## Al4NbZr (F-43m)
r²SCAN+rVV10 results
formation energy from the elements: -0.48 eV per atom

## ordered CdSe0.5Te0.5 (R-3m)
r²SCAN results
formation energy from the elements: -0.51 eV per atom

## AgF6Te (Fm-3m)
r²SCAN-L results
formation energy from the elements: -1.78 eV per atom

## BNi6Si2 (P-62m)
OFR2 results
formation energy from the elements: -0.48 eV per atom

## Cd2HgMgSeTe3 (Cm)
r²SCAN results
formation energy from the elements: -0.62 eV per atom

## HfMnRu2 (P4/mmm)
GGA-PBEsol results
formation energy from the elements: -0.29 eV per atom

## MgS3Zn2 (Pmn2_1)
GGA-PBEsol results
formation energy from the elements: -1.02 eV per atom

## Fe2InPb (Imm2)
r²SCAN+rVV10 results
remark: doubtful: it includes the strain energy of another functional's geometry
formation energy from the elements: 0.17 eV per atom